Calculations on CaSn₄Tl in #71 with r2SCAN meta-GGA yield a volume of 28 Å³/atom.